Calculations on SrCaPCl [P3m1] with DFT (r2SCAN) (remark: doubtful) yield a hole eff. mass (directional harmonic avg.) of 1.424 m_e.
Calculations on NaCu₂PSe₄ [I4̄2m] with DFT-LDA yield a hole eff. mass (directional harmonic avg.) of 0.642 m_e.
With optB88-vdW, we obtain for Hg2V2O7 [C2/m] a hole eff. mass (directional harmonic avg.) of 1.614 m_e.
With DFT (PBEsol), we obtain for Rb₂SrSnPbSe₄ [Cm] (remark: doubtful) a hole eff. mass (directional harmonic avg.) of 0.732 m_e.
Calculations on LaYSc₂Ge₂O₁₀ [C2] with DFT-LDA yield a hole eff. mass (directional harmonic avg.) of 1.057 m_e.
Calculations on BaTiP₂S₈ [P3̄] with MGGAC yield a hole eff. mass (directional harmonic avg.) of 1.112 m_e.
With r2SCAN+D3(BJ), we obtain for Li₂ThBr₆ [P3̄1m] (remark: doubtful) a hole eff. mass (directional harmonic avg.) of 1.341 m_e.
Calculations on AuLi₂PSe₄ [I4̄2m] with hybrid DFT (HSE06) yield a hole eff. mass (directional harmonic avg.) of 0.964 m_e.
With DFT (r2SCAN), we obtain for Li₃Y₂ScS₃Te₃ [P31m] a hole eff. mass (directional harmonic avg.) of 0.387 m_e, a highest zone-center phonon frequency of the computed cell of 381.0 cm-1 and an E_mix (ref. LiYSTe and LiScSTe, both P3m1) of 5.272 meV/atom.
With r2SCAN+rVV10, we obtain for NaLi₃Sr₂Se₄ [Cm] a hole eff. mass (directional harmonic avg.) of 0.612 m_e and an E_mix (ref. Li₂SrSe₂ and Na₂SrSe₂, both P3̄m1) of 18.19 meV/atom.
With DFT (r2SCAN), we obtain for Sr₂ZnO₃ [Imm2] (remark: doubtful) a hole eff. mass (directional harmonic avg.) of 2.317 m_e.
Calculations on BaSr₃Mg₂Sb₄ [Cm] with DFT (r2SCAN) yield a hole eff. mass (directional harmonic avg.) of 0.393 m_e.